Computed values

- Heusler ScAu2In: r²SCAN real permittivity ε′ at 633 nm -9.9, imaginary part of the dielectric function at 633 nm 15
- orthorhombic ordered PdIn0.5Ga2.5 (#71): r²SCAN real permittivity ε′ at 633 nm -14, imaginary part of the dielectric function at 633 nm 23
- Ag3FeO4 (I-42m): r2SCAN+U real permittivity ε′ at 633 nm 1.1, imaginary part of the dielectric function at 633 nm 0.86
- cubic CaLu2 (#227): r²SCAN real permittivity ε′ at 633 nm -7.2, imaginary part of the dielectric function at 633 nm 14
- W3Al4 (I4/mmm): r²SCAN real permittivity ε′ at 633 nm 10, imaginary part of the dielectric function at 633 nm 13
- tetragonal Ba2Cu4BiSb3 (#115): r²SCAN real permittivity ε′ at 633 nm 9.8, imaginary part of the dielectric function at 633 nm 8.5
- monoclinic Mg5Pt3 (#12): r²SCAN real permittivity ε′ at 633 nm -9.3, imaginary part of the dielectric function at 633 nm 10
- hexagonal Ag6InBi (#187): r²SCAN real permittivity ε′ at 633 nm -16, imaginary part of the dielectric function at 633 nm 14
- orthorhombic HfTa2Nb (#71): r²SCAN real permittivity ε′ at 633 nm -8.5, imaginary part of the dielectric function at 633 nm 9.6
- orthorhombic Pd6Cu2Au (#69): r²SCAN real permittivity ε′ at 633 nm -13, imaginary part of the dielectric function at 633 nm 17
- orthorhombic CaLa6Zn5 (#65): r²SCAN real permittivity ε′ at 633 nm -9.0, imaginary part of the dielectric function at 633 nm 20
- orthorhombic YMg5Rh6 (#65): r²SCAN real permittivity ε′ at 633 nm -5.7, imaginary part of the dielectric function at 633 nm 15
- trigonal Sr3Pd2Zn2P4 (#164): r²SCAN real permittivity ε′ at 633 nm 6.2, imaginary part of the dielectric function at 633 nm 6.8
- YSc3Ga4 (P4/mmm): r²SCAN real permittivity ε′ at 633 nm -0.48, imaginary part of the dielectric function at 633 nm 27
- rhombohedral ordered SrMg1.5Cd0.5 (#166): r²SCAN real permittivity ε′ at 633 nm -14, imaginary part of the dielectric function at 633 nm 6.4
- tetragonal V2CrB2 (#127): r²SCAN real permittivity ε′ at 633 nm 4.4, imaginary part of the dielectric function at 633 nm 25